HSE06 gives Si replacing Al next to C replacing O in corundum (Al$_2$O$_3$) (charge +1, spin 1, about C1 symmetry, nucleus: Al with 5 O at 1.81 to 1.99 Å and 1 C at 2.18 Å, 2.18 Å from the atom with the most spin) (remark: the isotropic part lacks core polarization) an aluminum-27 A-tensor principal value closest to zero of 20.9 MHz, an intermediate-magnitude principal component of A(²⁷Al) of 21.0 MHz and a principal ²⁷Al hyperfine coupling of largest magnitude of 39.9 MHz.
rev-vdW-DF2 predicts that a parallel bilayer of CdCl2 on GaSe in AbbA BcA stacking (sites lettered from the bottom, anions in capitals, strained to a common lattice) (remark: not checked against measurements) has a change in electrostatic potential from the bottom vacuum to the top vacuum of 36.5 mV, an interlayer shear phonon frequency with the layers treated as rigid of 14.0 cm^-1 and a rigid-layer compressional mode frequency of 28.2 cm^-1.